First-principles data

Within r2SCAN+rVV10, GeSCl₂ (space group Pnna, No. 52) is found to have a gap slope with pressure of -251 meV/GPa, a calculated gap slope with log volume of 1.85 eV, a calculated least direct gap slope with log volume of 1.83 eV and a hydrostatic bulk modulus of 7.4 GPa.

Na2SrUF8 (space group I-4m2) was studied in r2SCAN+U, where its distance to the next valence band of its spin equals 0.03 eV.

HoZrSb (space group I4/mmm, No. 139) was studied in r2SCAN+rVV10, where its mean Bader basin volume (Ho) equals 18.8 Å³, its mean Bader basin volume (Zr) equals 20.0 Å³ and its mean Bader basin volume (Sb) equals 35.3 Å³.

(NH₄)₃Zr₂(SO₄)F₉·2H₂O (space group C2/m, No. 12) was studied in r2SCAN+rVV10, where its hole mass (along b) equals 12 m_e and its hole mass (along a) equals 26 m_e.

Within r2SCAN+rVV10, C4H12CuN10O8 (space group P21/c) is found to have a net moment of 0.03 μB per atom.

Within r²SCAN, Zr3NbRu4 (space group Pmmm) is found to have a wavelength (dip in reflectance) of 430 nm and a reflectance (dip in reflectance) of 52 %.

Ti₄Mo₃Rh (space group Pmmm, No. 47) was studied in r²SCAN, where its shear modulus equals 40.1 GPa, its Young's modulus equals 112 GPa, its Poisson ratio equals 0.40, its density equals 7.86 g/cm³, its hydrostatic bulk modulus equals 188 GPa and its universal anisotropy index equals 0.94.

Within r2SCAN+rVV10, VTe₄ (space group P4/nbm, No. 125) is found to have a largest spin moment within a sphere of 1.77 μB.

CuInCr₄S₈ (space group R3m, No. 160) was studied in r²SCAN, where its net moment equals 0.86 μB per atom.

Ca₄Ag₅Zn₂ (space group P2/m, No. 10) was studied in r²SCAN, where its nearest neighbours (Zn–Zn) equals 2.46 Å, its nearest neighbours (Ag–Zn) equals 2.60 Å, its nearest neighbours (Ag–Ag) equals 2.85 Å and its nearest neighbours (Ca–Ag) equals 3.09 Å.

YAg₂Sb₂ (space group Cmcm, No. 63) was studied in r²SCAN, where its mean Bader charge (Y) equals 1.68 e, its mean Bader charge (Ag) equals -0.09 e and its mean Bader charge (Sb) equals -0.75 e.

Within r²SCAN, Hf₆NiGe₂ (space group P-62m, No. 189) is found to have an absorption of a small sphere in water (400 to 700 nm) of 15 μm²/μm³ and an absorption of a small sphere in water (700 to 1350 nm) of 5.3 μm²/μm³.